the Li-Ti-Ir-Sn compound LiTiIrSn (F-43m) was studied in mTASK (remark: doubtful), where its electron band mass equals 1.47 m_0.
niobium zirconium platinum sulfide (NbZrPt2S8) (C2/m) was studied in HSE12, where its density of states within about 0.4 eV of the Fermi energy equals 0.167 states/eV per atom.
Na2InBiI6 (R3) (+1% biaxial strain in the (0001) plane) was studied in LDA, where its calculated band gap equals 1.71 eV.
H6InGaN2F6 (Cm) was studied in r²SCAN (remark: doubtful), where its orientationally averaged effective hole mass (harmonic average) equals 4.295 m_0.